- CdMg3S4 (P-43m), -1.5% biaxial strain in the (111) plane: GLLB-SC directionally averaged hole effective mass (harmonic mean) 0.713 m_0
- LiCs2SbI6 (Fm-3m), +1.5% biaxial strain in the (001) plane: r²SCAN directionally averaged hole effective mass (harmonic mean) 0.892 m_0, E_strained − E_unstrained 1.456 meV atom⁻¹, mean biaxial stress (tension positive) 0.344 GPa
- Ca2OCl2 (Cmmm): mBJ directionally averaged hole effective mass (harmonic mean) 2.304 m_0
- GaS, sheet, +1.5% biaxial strain in its plane: DFT-LDA (remark: doubtful) directionally averaged hole effective mass (harmonic mean) 2.672 m_0
- BNbO4 (Cmmm): rev-vdW-DF2 directionally averaged hole effective mass (harmonic mean) 0.562 m_0
- Hf2TeSeS2, sheet, +1.5% biaxial strain in its plane: DFT-LDA directionally averaged hole effective mass (harmonic mean) 0.205 m_0
- Al2YLaO6 (I-42m), +1.6% biaxial strain in the (001) plane: GGA-PBEsol (remark: doubtful) directionally averaged hole effective mass (harmonic mean) 2.304 m_0
- strontium titanate (R3m): GGA-PBEsol directionally averaged hole effective mass (harmonic mean) 1.108 m_0
- ZrTiBa2O6 (P4/mmm): AM05 directionally averaged hole effective mass (harmonic mean) 1.298 m_0
- scandium aluminate (Cm), -0.8% uniaxial strain along [100]: DFT-LDA (remark: doubtful: the differences between the cells may be largely numerical noise or rounding) directionally averaged hole effective mass (harmonic mean) 1.686 m_0
- hexagonal cesium magnesium chloride (P6_3/mmc), +1% biaxial strain in the (0001) plane: GGA-PBE directionally averaged hole effective mass (harmonic mean) 2.462 m_0, E_strained − E_unstrained 0.308 meV atom⁻¹, mean biaxial stress (tension positive) 0.283 GPa
- Hf2AlNaO6 (P4/mmm): r²SCAN (remark: doubtful) directionally averaged hole effective mass (harmonic mean) 1.930 m_0